{"compound": "hydroxylated bixbyite Y2O3(111), with 3.1 bridging OH per nm²", "system": "reaction O-H* + Y(EtCp)3 → O-Y(EtCp)2* + EtCpH (first ligand exchange), 1.94 nm² cell", "method": "r²SCAN+rVV10", "R(H-C) in the transition-state geometry, new bond [Å]": 1.38, "R(Y-O) in the transition-state geometry, new bond [Å]": 2.19, "R(O-H) in the transition-state geometry, bond broken [Å]": 1.34, "TS bond length r(Y–C), shortest of 5 bonds broken in the reaction [Å]": 2.77, "TS bond length r(Y–C), longest of 5 bonds broken in the reaction [Å]": 3.93, "lower bound on the imaginary frequency of the transition state [cm⁻¹]": 1279}